- tetragonal AgAl3As2Se2 [P-4m2], substitutional I impurity at the Se site (I_Se), 25% I substitution: DFT-HSE06 theoretical largest E_g near the Fermi energy 0.640 eV, theoretical electronic gap between occupied and empty levels 0.000 eV
- orthorhombic ordered Rb0.5Li0.5Br [Immm], (1 0 0) surface, 8.5 Å slab: DFT-HSE06 theoretical smallest valence-to-conduction band gap at the same k-point 5.082 eV
- monoclinic ZrTi4Ir [C2/m], (1 0 0) surface, 4.0 Å slab: DFT-HSE06 density of electronic states g(E) within roughly 0.2 eV on either side of the Fermi level 1.077 states/eV per atom
- monoclinic AgAu3Sn [C2/c], neutral Au on the Sn site (Au_Sn), 30-atom host supercell: SG4 density of electronic states g(E) within roughly 0.4 eV on either side of the Fermi level 0.302 states/eV per atom
- triclinic CrGe2F6 [P-1]: HSE06+SOC largest atomic spin magnetic moment 3.752 μB, largest single-atom μ_orb (magnitude) 0.040 μB
- tetragonal Mg2ScZn [P4mm], (1 1 0) surface, 13.3 Å slab: HSEsol work function φ 3.59 eV
- monoclinic RbCo3O6 [C2/m], (0 1 0) surface, 12.6 Å slab: DFT-PBEsol work function φ 5.45 eV
- IrPTe [P21/c], (001) surface, 9.1 Å film: SevenNet-l3i5 (machine-learned potential) E_surf 0.62 J m⁻²
- La2Ir3Ga [R-3m], Pt substituting for Ir, 1 in 12: PET-OMat-S (machine-learned potential) substitution energy -0.65 eV
- In2Po5, sheet: DFT-HSE06 EA 3.52 eV
- monoclinic TlHfS2F [P2_1/m], (0 1 0) surface, 7.3 Å slab: HSE12 (remark: doubtful: it includes the strain energy of another functional's geometry) E_surf 0.41 J m⁻²
- tetragonal AgCuHgSiS4 [I-4], (1 0 0) surface, 8.3 Å slab: DFT (LDA) work function φ 5.74 eV